Q: What does rev-vdW-DF2 give for a Me-amd overlayer on the Rh(111) surface (1.57 nm² cell, Me-amd: N,N'-dimethylacetamidinate)?
A: The work function Φ at 2.5 nm⁻² is 3.09 eV, the adsorbate Bader charge, averaged over the adlayer, at 2.5 adsorbates/nm² is -0.34 e, the work function Φ at 3.2 nm⁻² is 2.90 eV, the adsorbate Bader charge, averaged over the adlayer, at 3.2 adsorbates/nm² is -0.36 e, the work function Φ at 3.8 nm⁻² is 2.72 eV and the adsorbate Bader charge, averaged over the adlayer, at 3.8 adsorbates/nm² is -0.37 e.

Q: What does RPBE//r2SCAN+rVV10 give for the reaction Sb (second layer) + Si (top layer) → Sb (top layer) + Si (second layer) (direct exchange between the top two layers; the two bonded atoms swap places directly, with no adatom or vacancy to help) on clean strained-Si (001) surface (2×1, +1.5% in-plane strain) (2.44 nm² surface cell) (remark: not checked against measurements; a bare dimer is flat rather than buckled in some state; on this stretched face a flat dimer may be lower)?
A: The Δ$_r$E is -0.88 eV.

Q: What does r2SCAN+rVV10 give for a single argon atom on a perfect, unsupported hexagonal SiO$_2$ double layer (remark: r2SCAN+rVV10 missed its lab check on the few such cases measured)?
A: The energy at the translocation transition state relative to the isolated gas species and membrane is 1.07 eV, the adsorption energy E$_{ads}$ in the physisorbed state (negative when bound) is -0.119 eV, the intrapore well energy relative to the isolated guest is -0.032 eV, the activation barrier E$_a$ for the physisorbed species to penetrate the sheet is 1.19 eV and the activation energy E$_a$ from the in-pore minimum to the highest point of the crossing path is 1.10 eV.

Task: estimate the r2SCAN ΔSCF on r2SCAN+rVV10 geometries result for a surface O atom (bonded to Si, and to Si of the adsorbate; 0.3 Å below the adsorbate-free surface's top heavy atom) beside the adsorbed product of the step O-H* + Si(nPr)Cl3 → O-Si(nPr)Cl2* + HCl on α-cristobalite SiO$_2$(101) slab with single (Q3) silanols at a coverage of 4.9 nm⁻² (surface concentration Γ = 0.61 nm⁻²) (remark: its lab check passed, but had no case like this; the product may have lower forms).
Answer: O 1s BE (vs. E$_{vac}$ of the adsorbate-free surface, one-point calibration to experiment) 538.18 eV, oxygen 1s core-electron binding energy shift (ΔCEBE) from the same level in the substrate 0.20 eV, O 1s core-level shift excluding final-state screening, relative to the same line of the substrate 0.36 eV and final-state component of the O 1s CLS (referenced to the substrate line) -0.16 eV

Q: What does scalar-relativistic PBE0 give for an isolated pair of neutral Ag and W atoms (lowest electronic state found, head-on collision, by centre-of-mass energy) (remark: not checked against measurements)?
A: The minimum interatomic separation R$_{min}$ in a collision at 300 eV is 0.962 angstrom, the minimum interatomic separation R$_{min}$ in a collision at 1000 eV is 0.729 angstrom and the minimum interatomic separation R$_{min}$ in a collision at 3000 eV is 0.537 angstrom.

Q: What does HSE06-D3//r2SCAN+rVV10 give for atomic Cl adsorbed on hydroxylated α-Al2O3(1-102), with 4.1 terminal OH and 4.1 bridging OH per nm² (at an adsorbate coverage of 0.82 per square nanometre) (remark: not checked against measurements)?
A: The adsorbate binding energy E$_b$ (more negative = stronger binding) is -1.19 eV and the E$_{ad}$ referenced to 0.5 Cl$_2$ is 0.12 eV.

Q: What does DFT-LDA give for SmAlO$_3$ with the perovskite structure (space group Pnma, unstressed, pseudo-cubic axes ordered a ≤ b ≤ c, fixed-strain monodomain response at 0 K)?
A: The lowest principal value of the static dielectric constant κ is 17.4, the intermediate principal component of the diagonalized static dielectric tensor is 17.9 and the static dielectric constant ε$_s$ (largest principal component) is 20.1.

Q: What does r2SCAN with semicore states give for an In atom (bonded to 6 O at 2.12 to 2.34 Å) (the lower in coupling of 2 such) in amorphous In-Zn mixed oxide with a molar In-to-Zn ratio of 1:1 (pristine structure from quench run 4) (remark: such values missed their lab check, which had only other elements; a learned potential made the glass)?
A: The quadrupole coupling constant C_Q of ¹¹⁵In is 177 MHz.

Q: What does r2SCAN meta-GGA give for CeO$_2$ (Fm$\bar{3}$m, #225) (fluorite phase, (001)[110] shear deformation with the remaining strain components free to relax) (remark: past the first instability in r2SCAN)?
A: The shortest interatomic distance d(Ce–O) at the highest stress for pairs that were neighbours before straining is 2.14 angstrom, the length of the longest original Ce–O bond at the stress maximum is 2.77 angstrom, the shortest O–O bond length at peak stress among bonds present in the unstrained crystal is 2.74 angstrom and the length of the longest original O–O bond at the stress maximum is 3.05 angstrom.

Task: estimate the RPBE on r2SCAN geometries result for the Mo$_\text{Si}$ defect in Ti$_5$Si$_3$ (P6$_3$/mcm, #193) (element-rich limits at μ$_i$ = μ$_i$(pure element) or where a vacancy formation energy reaches zero, other compounds neglected) (remark: not checked against measurements).
Answer: defect formation energy of dissolved Mo, Ti-rich chemical potentials, bulk Mo reference 0.96 eV and defect formation energy of dissolved Mo, Si-rich chemical potentials, bulk Mo reference 2.96 eV

Task: estimate the r2SCAN meta-GGA result for Pd$_3$Tl$_2$Se$_2$ (R$\bar{3}$m, #166).
Answer: lattice parameter a (hexagonal setting) 5.853 angstrom and hexagonal lattice constant c 15.071 angstrom

Q: What does r2SCAN meta-GGA give for the F$_\text{N}$-B$_\text{Ga}$ associate in GaN (charge +2, Cs symmetry, local vibrational mode: the 3rd highest of 9, mostly of atoms other than the defect's B and F)?
A: The proportion of the vibrational mode's kinetic energy carried by an N neighbour 1.53 Å away from the B of the defect (greater share of 2 such neighbours) is 0.34, the fraction of the mode's kinetic energy on an N atom 1.53 Å from the defect's B (smaller fraction of 2 such atoms) is 0.30 and the normalized kinetic energy distribution (KED) weight in the mode for a neighboring N atom 1.52 Å away from the defect's B is 0.30.

Task: estimate the a collision-limit estimate on r2SCAN-D4//PBE0-D3(BJ) result for the gas-phase reaction ZnCpMe → ZnCp + Me (remark: not checked against measurements).
Answer: log10(k∞,max/s⁻¹) at 200 °C -12.9, log10(k∞,max/s⁻¹) at 300 °C -7.4 and log10(k∞,max/s⁻¹) at 400 °C -3.5

Q: What does HSE06 on r2SCAN+rVV10 geometries give for a 4-layer WS$_2$ nanosheet in an AbA-BcB-CaC-BcB arrangement (stacking written from the bottom layer up, anion sites capitalized) (remark: not checked against measurements)?
A: The energy of the valence band top at the Gamma point measured from the vacuum level above is -5.534 eV, the contribution of layer 1 from the bottom to the valence band maximum is 7 %, the contribution of layer 2 from the bottom to the valence band maximum is 35 %, the contribution of layer 3 from the bottom to the valence band maximum is 46 %, the contribution of layer 4 from the bottom to the valence band maximum is 12 % and the K-valley conduction band edge E$_c$ relative to the vacuum level on the upper side is -3.851 eV.

Q: What does ωB97M-V/SMD//B3LYP-D4 with no outer waters give for the aqueous conversion of [In(C3H4N2)(H2O)5]³⁺ (octahedral, singlet, ligand bound by 1 ring N, protonated at ring N) to [In(C3H4N2)(H2O)7]³⁺ (dodecahedral, singlet, ligand bound by 1 ring N, protonated at ring N) (balanced by liquid water; ligand, in any protonation state: imidazole) (remark: not checked against measurements)?
A: The ΔG° at 25 °C is 33.3 kJ mol⁻¹.

Task: estimate the ωB97X-D3(BJ) result for gaseous Mg(NH2)(NEt2)⁺ (doublet, cation of: amido(diethylamido)magnesium).
Answer: minimum Mg–N distance between central atom and ligand 1.852 angstrom, longest centre–ligand distance r$_{max}$(Mg–N) 2.046 angstrom and N-Mg-N bond angle 180 °

Q: What does r2SCAN meta-GGA give for an O atom (bonded to 2 Ga and 1 Zn; 3.44 Å from the defect) at an O vacancy (charge +2; the missing O was bonded to 2 Ga and 1 Zn; nearest metals Ga at 2.3 Å, Zn at 2.6 Å, Ga at 3.0 Å, Ga at 3.4 Å and Zn at 3.4 Å) in InGaZnO$_4$ in the amorphous phase (remark: not checked against measurements; a learned potential made the glass; without the cell's charged background, about 0.2 eV higher per unit of positive charge; with the core hole its sign may differ)?
A: The O 1s BE shift (initial state only) vs. mean O BE of the defect-free film is -0.13 eV and the initial-state ΔBE(O 1s) vs. the same atom without the defect is -0.26 eV.

Q: What does r2SCAN+rVV10 give for HF on a (2×2)-O overlayer at fcc hollows on Ir(111), θ_O = 1/4 ML (non-dissociative adsorption, θ = 0.98 nm⁻²) (remark: at best metastable, as a reacted form is lower in r2SCAN+rVV10)?
A: The min. d(F–Ir), adsorbate F to surface Ir is 2.57 angstrom, the shortest H···O hydrogen-bond distance (adsorbate F-H donor) is 1.95 angstrom and the largest change in d(F–H) from the free to the adsorbed molecule is 0.018 angstrom.

Q: What does ωB97X-D3(BJ) give for gaseous SiMe(NMe2)3⁺ (doublet, cation of: tris(dimethylamino)(methyl)silane)?
A: The lowest integrated Hirshfeld spin density on a dimethylamido (NMe2) ligand is 0.00 and the maximum spin population on an individual dimethylamide ligand from Hirshfeld analysis is 0.49.

Q: What does r2SCAN meta-GGA give for an In atom (bonded to 6 O; 3.54 Å from the defect) at an O vacancy holding two H (charge 0; as two H on metals; the missing O was bonded to 2 In, 1 Ga and 1 Zn; nearest metals Zn at 1.9 Å, In at 2.2 Å, Ga at 2.3 Å, In at 2.6 Å and Zn at 3.1 Å) in amorphous InGaZnO_x (In/Ga/Zn molar ratio 2/1/2) (remark: not checked against measurements; a learned potential made the glass; includes a lasting rearrangement of the glass; with the core hole its sign may differ)?
A: The In 1s BE shift (initial state only) vs. mean In BE of the defect-free film is -0.27 eV and the initial-state ΔBE(In 1s) vs. the same atom without the defect is -0.15 eV.

Task: estimate the ωB97M-V//ωB97X-D3(BJ) result for the dissociation of Ir(OH)⁺ into Ir⁺ and OH in the gas phase (remark: not checked against measurements; a ground state's spin is unsure).
Answer: ΔE$_{diss}$(0 K) 3.52 eV

Q: What does r2SCAN (VASP) give for interstitial K at the intrinsic stacking fault on (111) in Ge (Fd-3m) (charge +1) (remark: not checked against measurements)?
A: The ΔE$_{seg}$, most favourable site in the fault, negative values favouring segregation is -1.280 eV.

Q: What does PBE0-D3(BJ)//ωB97X-D3(BJ) give for the bimolecular gas-phase abstraction step SiCl₃ + AlCl₃ → SiCl₄ + AlCl₂ (remark: the same calculation in ωB97M-V missed its lab check on activation energies; the saddle lies below the separated products)?
A: The doublet TS enthalpy relative to isolated reactants (T = 298 K) is 22.8 kJ mol⁻¹.

Q: What does optB88-vdW//rev-vdW-DF2 give for the dissociation of adsorbed CH$_3$CO into adsorbed CH$_2$CO and H on Ni(111) (remark: not checked against measurements)?
A: The reaction energy at infinite separation of the adsorbed species is 0.32 eV.

Task: estimate the HISS result for an O vacancy with added N near the interface of amorphous Al2O3 on amorphous InGaZn4O7 (1.9 Å into the amorphous Al2O3 from interface 1) (remark: one site in one model; shallow levels aren't counted; includes a wider rearrangement of the stack).
Answer: q(E$_F$ = E$_{VBM}$), a-InGaZn$_4$O$_7$ 4 e and stable charge state at the CBM of amorphous InGaZn$_4$O$_7$ -1 e

Q: What does DFT-LDA give for Sc-doped wurtzite GaN with Sc on 25% of cation sites, confined to alternate (0001) planes (Ga$_{36}$Sc$_{12}$N$_{48}$ cell at its equilibrium lattice parameters) (remark: not checked against measurements)?
A: The electromechanical coupling coefficient k_t² is 4.5 %.

Q: What does RPBE//rev-vdW-DF2 give for Rh(C$_2$H$_5$)(CO)$_2$* dissociation to Rh(C$_2$H$_4$)(CO)$_2$* + H* on the RhAl(110) surface exposing both Al and Rh (remark: the barrier may be too low, as DFT didn't follow the whole path)?
A: The activation energy from the adsorbed reactant is 0.47 eV.

Q: What does r2SCAN+rVV10 give for a neutral As atom on N's site in clean Ga-adatom GaN(0001)-(2×2) surface (1.05 nm² surface cell)?
A: The Bader charge of the As atom (in the second atomic layer) is -0.83 e and the Bader charge of the As atom (in the sixth atomic layer) is -1.02 e.

Task: estimate the HISS + transition-state theory with a kT/h prefactor result for a Si dangling bond (backed by two Ge and one O) near the interface of HfO2/SiO2 on Si0.75Ge0.25(001) strained to Si (0.4 Å into the Si0.75Ge0.25 from interface 4, the lower (001) face of Si0.75Ge0.25 against SiO2, total charge 0, reaction: Si-F + H2O → Si-OH + HF) (remark: one path at one site in one model; not checked against measurements).
Answer: log10(k$_{reverse}$ [s⁻¹]) at 125 °C, incl. ZPE 8.8 and log10(k$_{reverse}$ [s⁻¹]) at 400 °C, incl. ZPE 10.7

Task: estimate the optB88-vdW//rev-vdW-DF2 result for cyclo[CH2CH2CH2CH2CH2CH] adsorbed on Al-terminated γ-TiAl(110) (remark: the same calculation in rev-vdW-DF2 missed its lab check).
Answer: formation energy ΔE$_f$ with respect to gaseous CH$_4$ and H$_2$ 4.12 eV

Task: estimate the r2SCAN meta-GGA result for a Ga atom (bonded to 4 O; 3.91 Å from the defect) at an O vacancy holding two H (charge 0; as two H on metals; the missing O was bonded to 4 In; nearest metals In at 1.9 Å, In at 2.2 Å, In at 2.4 Å, In at 2.4 Å and Ga at 3.4 Å) in amorphous InGaZnO_x (In/Ga/Zn molar ratio 3/1/2) (remark: not checked against measurements; a learned potential made the glass; with the core hole its sign may differ).
Answer: Ga 1s BE shift (initial state only) vs. mean Ga BE of the defect-free film 0.30 eV and initial-state ΔBE(Ga 1s) vs. the same atom without the defect 0.05 eV

Q: What does PBEsol on rescaled r2SCAN geometries give for a freestanding (10$\bar{1}$0) thin film (t = 1.88 nm) of Ru (P6$_3$/mmc, #194) (16 atomic layers, Ru termination top and bottom, bulk-truncated d$_{12}$ = 0.78 Å) (remark: this method missed its lab check on elements' work functions)?
A: The workfunction ϕ is 4.90 eV.